First-principles data

orthorhombic Au2 Co2 Cu1 Hf3 in #40 by hybrid DFT (HSE06) (remark: doubtful: it includes the strain energy of another functional's geometry) -> mixing enthalpy with respect to P-62m Hf3Co2Au3 and P-62m Hf3Co2Cu3 -12.87 meV atom⁻¹